Al(CH3)2F* fragmentation step giving Al(CH3)F* + CH3* on an Mo(321) slab
functional: RPBE//rev-vdW-DF2
remark: the top lies below the separated reactants or products
activation barrier relative to the adsorbed reactant: -0.02 eV
transition-state energy referenced to the vapour-phase reactant: -1.31 eV